Computed values

[harmonic transition-state theory on r2SCAN+rVV10//rev-vdW-DF2] ring-opening reaction of cyclo[CCCHCHCCHCHCH]* to adsorbed CHCHCCCHCHCCH over Rh(100) (remark: the same calculation in rev-vdW-DF2 missed its lab check on barriers): log10 of the forward rate constant in s⁻¹ (200 °C) = 4.6, log10 of the forward rate constant in s⁻¹ (300 °C) = 6.2, log10 of the forward rate constant in s⁻¹ (400 °C) = 7.3, log10 of the backward rate constant in s⁻¹ (300 °C) = -5.0
[harmonic transition-state theory on rev-vdW-DF2] CH2OH* → HCHO* + H* on η2-CuAl(001) (Al/Cu-terminated, axis convention b < c < a) (remark: this method missed its lab check on barriers): log10 of the forward rate constant in s⁻¹ (200 °C) = 8.2, log10 of the forward rate constant in s⁻¹ (300 °C) = 9.1, log10 of the forward rate constant in s⁻¹ (400 °C) = 9.7, log10 of the backward rate constant in s⁻¹ (300 °C, per site at unit coverages) = 4.1
[harmonic transition-state theory on rev-vdW-DF2] O elimination from cyclo[CH(O)CHCHCHCHCH]* to give C6H6* and O* on the (100) facet of Ir (remark: this method missed its lab check on barriers): log10 of the forward rate constant in s⁻¹ (200 °C) = 10.5, log10 of the forward rate constant in s⁻¹ (300 °C) = 10.9, log10 of the forward rate constant in s⁻¹ (400 °C) = 11.3, log10 of the backward rate constant in s⁻¹ (300 °C, per site at unit coverages) = 0.3
[harmonic transition-state theory on rev-vdW-DF2] reaction Al(N(CH3)2)Cl2* → AlCl2* + N(CH3)2* on Al/Cu-terminated θ-CuAl2(101) (remark: this method missed its lab check on barriers): log10 of the forward rate constant in s⁻¹ (200 °C) = 6.8, log10 of the forward rate constant in s⁻¹ (300 °C) = 8.0, log10 of the forward rate constant in s⁻¹ (400 °C) = 8.8, log10 of the backward rate constant in s⁻¹ (300 °C, per site at unit coverages) = 11.3, log10 of the reaction probability per collision from the gas (300 °C) = 0.0
[harmonic transition-state theory on rev-vdW-DF2] reaction Ru(tmm)(CO)3* → Ru(CH2C(CH)CH2)(CO)3* + H* on Ru(10-15) precovered with 11.8 H per nm², 1.69 nm² cell, tmm: trimethylenemethane (remark: this method missed its lab check on clean surfaces' barriers; a ligand is bound by another atom than usual; may be too fast, as any rise to the separated fragments isn't counted): log10 of the forward rate constant in s⁻¹ (200 °C) = 2.8, log10 of the forward rate constant in s⁻¹ (300 °C) = 4.6, log10 of the forward rate constant in s⁻¹ (400 °C) = 5.8
[harmonic transition-state theory on rev-vdW-DF2] reaction MoO2(acac)2* + O* → MoO2(CH3C(O)CHC(CH2)O)(acac)* + OH* on Mo(321) precovered with 7.8 O per nm², 1.67 nm² cell, acac: acetylacetonate (remark: this method missed its lab check on clean surfaces' barriers; the layer rearranges into a higher form than its reference, and a lower one may exist; no saddle, and the path may rise further; may be too fast, as any rise to the separated fragments isn't counted): log10 of the forward rate constant in s⁻¹ (200 °C, per site at unit coverages) = -2.1, log10 of the forward rate constant in s⁻¹ (300 °C, per site at unit coverages) = 0.1, log10 of the forward rate constant in s⁻¹ (400 °C, per site at unit coverages) = 1.6
[harmonic transition-state theory on RPBE//rev-vdW-DF2] reaction Ni(tmeda)Cl* → NiCl* + tmeda* on Al-terminated Ni2Al3(10-11), tmeda: tetramethylethylenediamine (remark: the saddle is mainly another motion than the bond's breaking): log10 of the forward rate constant in s⁻¹ (200 °C) = 7.2, log10 of the forward rate constant in s⁻¹ (300 °C) = 8.2, log10 of the forward rate constant in s⁻¹ (400 °C) = 9.0, log10 of the backward rate constant in s⁻¹ (300 °C, per site at unit coverages) = 9.7
[harmonic transition-state theory on optB88-vdW//rev-vdW-DF2] H atom transfer from adsorbed CH3N(CH2)CH3 to the Al-terminated NiAl(100) surface, leaving CH3N(CH2)CH2* (remark: the same calculation in rev-vdW-DF2 missed its lab check on barriers): log10 of the forward rate constant in s⁻¹ (200 °C) = 2.2, log10 of the forward rate constant in s⁻¹ (300 °C) = 4.0, log10 of the forward rate constant in s⁻¹ (400 °C) = 5.2, log10 of the backward rate constant in s⁻¹ (300 °C, per site at unit coverages) = -3.1
[harmonic transition-state theory on r2SCAN+rVV10//rev-vdW-DF2] AlH3Cl(ads) → AlH2Cl(ads) + H(ads) on Al-terminated D023-ZrAl3(110) (remark: the same calculation in rev-vdW-DF2 missed its lab check on barriers): log10 of the forward rate constant in s⁻¹ (200 °C) = 12.6, log10 of the forward rate constant in s⁻¹ (300 °C) = 12.8, log10 of the forward rate constant in s⁻¹ (400 °C) = 12.9, log10 of the backward rate constant in s⁻¹ (300 °C, per site at unit coverages) = 9.3
[harmonic transition-state theory on r2SCAN+rVV10//rev-vdW-DF2] loss of one H atom from adsorbed CH3OH to the Al/Ru-terminated RuAl(110) surface, leaving CH2OH* and H* (remark: the same calculation in rev-vdW-DF2 missed its lab check on barriers; the slab's lower magnetic state isn't used): log10 of the forward rate constant in s⁻¹ (200 °C) = 6.9, log10 of the forward rate constant in s⁻¹ (300 °C) = 7.8, log10 of the forward rate constant in s⁻¹ (400 °C) = 8.4, log10 of the backward rate constant in s⁻¹ (300 °C, per site at unit coverages) = 4.0, log10 of the reaction probability per collision from the gas (300 °C) = -1.6
[harmonic transition-state theory on RPBE//rev-vdW-DF2] Hf(NH)F2* dissociation into HfF2* and NH* on the Hf/N-terminated HfN(100) surface: log10 of the forward rate constant in s⁻¹ (200 °C) = -11.0, log10 of the forward rate constant in s⁻¹ (300 °C) = -6.9, log10 of the forward rate constant in s⁻¹ (400 °C) = -3.9, log10 of the backward rate constant in s⁻¹ (300 °C, per site at unit coverages) = 6.2
[harmonic transition-state theory on RPBE//rev-vdW-DF2] surface reaction SiH2CH3(a) → SiHCH3(a) + H(a) on the Si termination of HfSi(210) (unit cell axes b < c < a): log10 of the forward rate constant in s⁻¹ (200 °C) = 10.6, log10 of the forward rate constant in s⁻¹ (300 °C) = 11.0, log10 of the forward rate constant in s⁻¹ (400 °C) = 11.4, log10 of the backward rate constant in s⁻¹ (300 °C, per site at unit coverages) = 11.9
[harmonic transition-state theory on rev-vdW-DF2] Pt(CH3)F5* + H* → PtF5* + CH4* on Pt(111) (remark: this method missed its lab check on barriers; the saddle is only one stage's, and another may be higher; DFT didn't follow the whole path): log10 of the forward rate constant in s⁻¹ (200 °C, per site at unit coverages) = -6.5, log10 of the forward rate constant in s⁻¹ (300 °C, per site at unit coverages) = -3.2, log10 of the forward rate constant in s⁻¹ (400 °C, per site at unit coverages) = -0.9, log10 of the backward rate constant in s⁻¹ (300 °C, per site at unit coverages) = -2.9
[harmonic transition-state theory on optB88-vdW//rev-vdW-DF2] reaction SiCl* → Cl* + Si* on Si-terminated TaSi2(10-12) precovered with 11.8 Si per nm², 1.53 nm² cell (remark: the same calculation in rev-vdW-DF2 missed its lab check on clean surfaces' barriers; the surface itself rearranges; the layer rearranges into a higher form than its reference, and a lower one may exist): log10 of the forward rate constant in s⁻¹ (200 °C) = 3.7, log10 of the forward rate constant in s⁻¹ (300 °C) = 5.3, log10 of the forward rate constant in s⁻¹ (400 °C) = 6.3, log10 of the backward rate constant in s⁻¹ (300 °C, per site at unit coverages) = 3.0
[harmonic transition-state theory on optB88-vdW//rev-vdW-DF2] loss of one Cl atom from adsorbed Si2Cl6 to the Co/Si-terminated CoSi2(110) surface, leaving SiCl2SiCl3* and Cl* (remark: the same calculation in rev-vdW-DF2 missed its lab check on barriers; DFT didn't follow the whole path): log10 of the forward rate constant in s⁻¹ (200 °C) = 7.8, log10 of the forward rate constant in s⁻¹ (300 °C) = 8.5, log10 of the forward rate constant in s⁻¹ (400 °C) = 9.1, log10 of the backward rate constant in s⁻¹ (300 °C, per site at unit coverages) = -1.0, log10 of the reaction probability per collision from the gas (300 °C) = -2.4
[harmonic transition-state theory on rev-vdW-DF2] the reaction SiH3CH3* → CH3* + SiH3* on Ni/Si-terminated NiSi(111) precovered with 2.6 PF3 per nm², 1.16 nm² cell (remark: this method missed its lab check on clean surfaces' barriers): log10 of the forward rate constant in s⁻¹ (200 °C) = -4.0, log10 of the forward rate constant in s⁻¹ (300 °C) = -1.3, log10 of the forward rate constant in s⁻¹ (400 °C) = 0.7, log10 of the backward rate constant in s⁻¹ (300 °C, per site at unit coverages) = -11.3, log10 of the reaction probability per collision from the gas (300 °C, if the layer doesn't block it) = -13.8